{"compound": "amorphous Ga2O3", "system": "O atom (bonded to 3 Ga; 2.92 Å from the defect) at an O vacancy (charge 0; the missing O was bonded to 3 Ga; nearest metals Ga at 1.1 Å, Ga at 1.7 Å, Ga at 2.6 Å, Ga at 3.1 Å and Ga at 3.5 Å)", "method": "r2SCAN", "remark": "not checked against measurements; a learned potential made the glass; with the core hole its sign may differ", "O 1s BE shift (initial state only) vs. mean O BE of the defect-free film [eV]": 0.41, "initial-state O 1s core-level binding energy shift relative to the same atom in the defect-free structure [eV]": 0.20}
{"compound": "neutral Al atom interacting with a neutral Si atom in vacuum", "system": "state: lowest found, energy reference: free atoms", "method": "scalar-relativistic Hartree-Fock", "remark": "not checked against measurements", "interaction potential at an internuclear distance of 1.5 Å [eV]": 9.251, "interaction potential at an internuclear distance of 1.6 Å [eV]": 6.045, "interaction potential at an internuclear distance of 1.8 Å [eV]": 1.872, "interaction potential at an internuclear distance of 2 Å [eV]": -0.397, "interaction potential at an internuclear distance of 2.2 Å [eV]": -1.350}